Within PET-OMAD-S (machine-learned potential), Ir$_6$Sc$_2$B (Fm$\bar{3}$m, #225) is found to have a mean atomic volume of 14 Å³/atom.
Within DFT (PBEsol), a neutral missing Ni atom in CuAgNiCo$_5$ (P2, #3) (32-atom cell) is found to have a density of states N(E) averaged over approximately E$_F$ ± 0.4 eV of 1.140 states/eV per atom, a near-E$_F$ spin polarization of -71.12 %, a total spin magnetic moment of the cell of 35.4 μ_B and a highest spin magnetic moment among all atomic sites of 1.783 μ_B.
Within r2SCAN meta-GGA, the (100) surface of MgLaSn (P4/nmm) (4.6 Å film) is found to have a ⟨d$_{NN}$⟩ of 3.009 Å, a distance between the top and bottom atomic planes of the slab of 2.616 Å and a min. internuclear distance of 2.915 Å.
Within r2SCAN+rVV10, Pd$_{13}$Te$_3$ (Fd$\bar{3}$m, #227) is found to have a density of states N(E) averaged over approximately E$_F$ ± 0.4 eV of 0.571 states/eV per atom.
CuAgS$_6$ (C2/m, #12) was studied in r2SCAN+D4, where its mean atomic volume equals 21 Å³/atom.
A Mn-for-vanadium substitution (site 2 of 3) in CrV$_5$ (Cmmm, #65) (5% Mn) was studied in HSE12s, where its density of states N(E) averaged over approximately E$_F$ ± 0.4 eV equals 0.759 states/eV per atom.
Within r2SCAN meta-GGA, Ge substituting for Sn in Sc5Sn3 (P63/mcm) (8.33% Ge) is found to have a cell length a of 8.385 Å, a c of 6.081 Å, a ⟨d⟩ from the doped site to its 11 NNs of 3.085 Å and a change in average atomic volume of -1.152 %.
A (110)-oriented surface of PdTiSi (Pnma, #62) (4.8 Å film) was studied in PET-OMAD-S (machine-learned potential), where its specific surface energy equals 2.2 J m-2.
Within r2SCAN meta-GGA, Cs4HCl2Br (P2/m) is found to have a cell length a of 8.566 Å, a unit cell dimension b of 4.949 Å and a c of 8.581 Å.
Within r2SCAN meta-GGA, an As-for-O substitution (site 3 of 4) in Na$_2$H$_2$Ni$_3$P$_2$O$_{10}$ (P$\bar{1}$, #2) (1 in 20) is found to have a cell length a of 5.114 Å, a unit cell dimension b of 5.641 Å, a c of 7.672 Å, an average distance from the dopant atom to the nearest neighboring atom of 2.234 Å and a change in average atomic volume of 4.672 %.
Within MACE-MPA-0 (machine-learned potential), ordered SrSe$_{0.8}$Te$_{0.2}$ (I4/m, #87) is found to have a bulk modulus B of 39 GPa.
Within r2SCAN meta-GGA, a Pd-for-Ni substitution (site 2 of 3) in Ni$_5$Fe$_3$ (Cmmm, #65) (1 in 20) (remark: doubtful: it includes the strain energy of another functional's geometry) is found to have a substitution energy of 0.2 eV.
A P-for-S substitution in Pu$_2$O$_2$S (P$\bar{3}$m1, #164) (1 in 6) was studied in BEEF-vdW, where its total spin magnetic moment of the cell equals 59 μ_B and its highest spin magnetic moment among all atomic sites equals 4.964 μ_B.
Within HSE06 hybrid DFT, CoTeI (C2/m) is found to have a computed energy band gap of 1.0 eV.
A neutral missing Sb atom (next to 3 Pt and 1 Sb) in Pt$_3$IrSb$_8$ (R$\bar{3}$, #148) (24-atom cell, from the pure elements) was studied in rMS-RPBEl (remark: doubtful: it includes the strain energy of another functional's geometry), where its ΔE$_f$ equals 2.9 eV.
Within r2SCAN+D3(BJ)+SOC, a (010)-oriented surface of InCdAgS$_3$ (Cm, #8) (6.1 Å film) (remark: doubtful: it includes the strain energy of another functional's geometry) is found to have a specific surface energy of 0.6 J m-2.